First-principles data

[DFT (PBEsol)] La6Ru2Zn [C2/m], (010) surface, 7.8 Å film: calculated band gap = 0.00 eV
[rev-vdW-DF2] Mo1 Ru1 V1(100) slab [P4/nmm], 7.5 Å thick (remark: doubtful: it includes the strain energy of another functional's geometry): surface energy σ = 3.17 J/m^2
[DFT (PBEsol)] Be1 Mg1 Se2(11-20) slab [P3m1], 7.8 Å thick: electron affinity χ = 2.99 eV
[r2SCAN+SOC] Ge1 Sc5 Se5(100) slab [C2/m], 11.4 Å thick: WF = 3.77 eV
[r2SCAN+D3(BJ)] I1 K2 O6 Y1(110) slab [Fm-3m], 11.6 Å thick: IP = 5.76 eV
[DFT (PBEsol)] RbGeBr2I [P21/m], Te substituting for I, 1 in 6 (remark: doubtful: the cells may differ in a second way, such as a distortion that only some of them made, so their differences needn't come from the stated change): average nearest-neighbor distance at the doped site = 2.743 Å, per-atom volume change ΔV/V_0 = 4.817 %
[DFT (PBEsol)] Ba2 Cl1 N1 [R-3m], O atom occupying a Cl lattice site, dopant: O, 14.3%: total magnetization of the cell = 1 Bohr magnetons, max. atomic spin moment m_s = 0.158 Bohr magnetons
[DFT (r2SCAN)] AuCuIn4 [P4/mmm], neutral Cu vacancy, 24-atom cell: average outward displacement of the defect's nearest neighbors = -0.045 Å, largest displacement magnitude among host-lattice atoms = 0.045 Å
[DFT (r2SCAN)] MnNi2Zn [Fm-3m]: DOS within ~0.4 eV of E_F = 0.347 states/eV per atom, spin polarisation near the Fermi level = -9.92 %, max. atomic spin moment m_s = 3.734 Bohr magnetons
[hybrid DFT (HSE06)] Mg2 Pt9 Sn1 [P4/mmm], neutral vacancy on the Pt sublattice (site 3 of 4), 24-atom supercell, referenced to the pure elements (remark: doubtful: it includes the strain energy of another functional's geometry): ΔE_f = 2.22 eV
[DFT (r2SCAN)] SrAu5Zn [I-4m2]: cell volume per atom = 19.6 A^3/atom
[r2SCAN+D4] BaCu2S2 [Pnma], neutral S vacancy (site 1 of 2), 40-atom cell, from the pure elements: ΔE_f = 3.81 eV
[rSCAN] Ca2 Ga3 Ir4 Zn1 [P-4m2], Al atom occupying a Ga lattice site (5-fold site), dopant: Al, 16.7%: DOS within ~0.4 eV of E_F = 0.345 states/eV per atom
[DFT (PBEsol)] Sc3Pd12Sn [P4/mmm], neutral Sc vacancy (site 2 of 2), 32-atom cell, from the pure elements: ΔE_f = 5.37 eV
[HSEsol+SOC] Ga2STe2 [Imm2], (100) surface, 12.3 Å film (remark: doubtful: it includes the strain energy of another functional's geometry): surface energy σ = 0.36 J/m^2
[hybrid DFT (HSE06)] Ni4Au3 [I4/mmm] (remark: doubtful: the cells may be in different spin or electronic states, so their differences needn't come from the stated change): net spin moment = 0.43 μB/atom
[HISS] La2 O1 Se2(110) slab [Cmc2_1], 12.0 Å thick: electron affinity χ = 3.15 eV
[r2SCAN+D3(BJ)] 2H-SnS2 [P-3m1], Bi substituting for Sn, 1 in 9: unit-cell edge length a = 3.684 Å, length of lattice vector c = 5.939 Å, average of the 6 shortest interatomic distances from the doping site = 2.702 Å, per-atom volume change ΔV/V_0 = 1.433 %
[PET-MAD-S 1.6 (machine-learned potential)] Al1 Pd2 Y1 [P6_3/mmc], neutral Y-on-Pd antisite, 32-atom supercell, referenced to the pure elements: ΔE_f = 2.81 eV
[OFR2] Rh1 Sn2 Sr1 Zn1(100) slab [P4/nmm], 9.1 Å thick: DOS within ~0.2 eV of E_F = 0.548 states/eV per atom
[r2SCAN+rVV10] Ag3NbSe2Te2 [Cmm2], Pb substituting for Ag (site 2 of 2), 1 in 12 (remark: doubtful: it includes the strain energy of another functional's geometry): substitution energy = 0.94 eV
[HISS] β-PtO2(100) slab [Pnnm], 11.2 Å thick (remark: doubtful: it includes the strain energy of another functional's geometry): surface energy σ = 2.54 J/m^2
[hybrid DFT (HSE06)] Rb1 Sb1(010) slab [P2_1/c], 10.7 Å thick (remark: doubtful: it includes the strain energy of another functional's geometry): surface energy σ = 0.33 J/m^2
[DFT (PBEsol)] Co3 Fe6 Ni3 Pt2 [Amm2]: net spin moment = 1.72 μB/atom
[r2SCAN+rVV10] In1 Ni1 Se3 Zr1 [Cmcm], neutral Ni-on-Zr antisite, 36-atom supercell, referenced to the pure elements: ΔE_f = 4.60 eV
[hybrid DFT (HSE06)] InSb-I: calculated maximum bandgap in the neighbourhood of the Fermi energy = 0.367 eV, calculated energy gap between occupied and unoccupied states = 0.367 eV; vs observed: band gap = 0.17 eV (298 K)
[DFT (PBEsol)] Mg2 Si1 [Fm-3m], Zr atom occupying a Mg lattice site, substitution level 1/32 (remark: doubtful): substitution energy = 0.13 eV
[DFT (r2SCAN)] Ba3 O1(110) slab [Cmme], 9.0 Å thick: surface energy σ = 0.35 J/m^2
[hybrid DFT (HSE06)] Au1 Pd2 Zn1, (110) slab, thickness ~9 Å, Mg replacing the outermost Au atoms: calculated band gap = 0.00 eV
[DFT (r2SCAN)] B1 KBr(001) slab, 16.4 Å thick: electron affinity χ = 1.16 eV; vs observed: KBr (Fm-3m): electron affinity = 0.5 eV (single crystal, from Ag vacuum threshold minus Ag contact barrier, internal photoemission threshold)
[DFT (PBEsol)] Al1 Au2 Sr2(100) slab [Fdd2], 10.8 Å thick: surface energy σ = 0.75 J/m^2
[DFT (PBEsol)] SrMg2Ag2Sn2 [R-3m], (10-10) surface, 4.1 Å film: surface energy σ = 0.90 J/m^2